DFT results

* SrAcFeO<sub>4</sub> [I4mm], Zn incorporated on the Fe sublattice, 1 in 5: r2SCAN meta-GGA density of states within about 0.4 eV of the Fermi level 0.052 states/eV per atom, spin polarisation near the Fermi level 57.23 %, net spin moment of the cell 19 μB, largest spin moment on one atom 3.768 μB
* Li2ZnHfS4 [P-42m]: GGA-PBEsol bulk modulus 44 GPa
* MnV<sub>2</sub>S<sub>6</sub> [C2/m], two-dimensional crystal, 1 layer: DFT-LDA (remark: doubtful: it includes the strain energy of another functional's geometry) formation energy -0.85 eV per atom
* Pt<sub>5</sub>AlSn [P4/mmm], neutral Sn antisite on the Pt site (12-fold site), 28-atom cell, from the pure elements: r2SCAN+SOC (remark: doubtful: it includes the strain energy of another functional's geometry) formation energy 0.34 eV
* Sc<sub>7</sub>NiBr<sub>12</sub> [R-3], neutral Br vacancy (site 2 of 2), 40-atom cell, from the pure elements: PET-OMat-S (machine-learned potential) formation energy 3.55 eV
* Sr<sub>2</sub>CuP<sub>2</sub>O<sub>8</sub> [C2/m], Ge incorporated on the P sublattice, 1 in 4: HSE06 hybrid DFT (remark: not the ground state) calculated gap between filled and empty levels 1.803 eV, net spin moment of the cell 1 μB, largest spin moment on one atom 0.755 μB
* AgNCO [P21/m], Ta substituting for Ag, 1 in 8: HISS (remark: doubtful) calculated widest gap near the Fermi level 1.483 eV
* Rb<sub>2</sub>HOBr [P2<sub>1</sub>/m], (010)-oriented surface, 4.4 Å film: GGA-PBEsol electron affinity 1.51 eV
* MnNiSe<sub>2</sub> [P-3m1], neutral Se antisite on the Ni site, 36-atom cell, from the pure elements: PET-OMat-S (machine-learned potential) formation energy 2.56 eV
* Ti<sub>2</sub>Mo<sub>2</sub>CN [Imm2], (010)-oriented surface, 6.3 Å film: r2SCAN meta-GGA density of states within about 0.2 eV of the Fermi level 0.825 states/eV per atom
* Ir<sub>3</sub>Rh [Pm-3m], (111)-oriented surface, 13.2 Å film: GGA-PBEsol work function 5.54 eV
* Co<sub>2</sub>NiB [I-4], (110)-oriented surface, 11.8 Å film: r2SCAN meta-GGA (remark: doubtful: the cells may differ in a second way, such as a distortion that only some of them made, so their differences needn't come from the stated change) mean distance to the nearest neighbour 2.071 Å